bare rutile SnO2(110), ordered monolayer of the carboxylic acid C9H18O2 (R-COOH → RCOO* + H*, R = octyl, H* on a surface anion), 2.33 molecules per nm², 1 per cell / rev-vdW-DF2 (remark: not checked against measurements; sensitive to the slab's thickness) / reaction energy per molecule (from the uncoated surface and the gas, negative if favourable): -3.03 eV / reaction energy per area (from the uncoated surface and the gas, negative if favourable): -7.1 eV/nm²